Within GGA-PBE, the (010) face of β-NaFeO2-type LiInSe2 (4.3 Å film) is found to have an electron affinity of 3.94 eV.
When InAs (phase not stated) is measured, the electron affinity is 4.9 eV (vacuum-cleaved surface). The (11-20) face of wurtzite InAs (4.3 Å film) was studied in GGA-PBE, where its electron affinity equals 3.37 eV.
As measured, InSb (F-43m) has an electron affinity of 4.59 eV (300 K). Within LDA, the (10-10) face of wurtzite InSb (11.8 Å film) is found to have an electron affinity of 4.15 eV.
A film, in (110) orientation, of CaTe (about 9 Å thick, with Mg for the outermost Ca) was studied in HSE, where its electron affinity equals 3.96 eV.
Within LDA, the (100) face of KGaF4 (No. 119) (7.4 Å film) is found to have an electron affinity of 4.14 eV.
A 2D sheet of Ta2Mo2O11 (No. 166) (1 layer) was studied in PBE+D3(BJ), where its electron affinity equals 5.89 eV.
The (101) surface of Mg4SiGe (P4/mmm) (14.5 Å film) was studied in LDA, where its electron affinity equals 3.15 eV.
In the lab, BN (cubic, F-43m) shows an electron affinity of -0.3 eV. A 2D sheet of r-BN (2 layers) was studied in LDA (remark: doubtful), where its electron affinity equals 1.66 eV.